Pt8Ir3Co (C2/m) by HISS (remark: doubtful) => energy of mixing from IrPt2 and CoPt2 in the Immm structure -90.38 meV/atom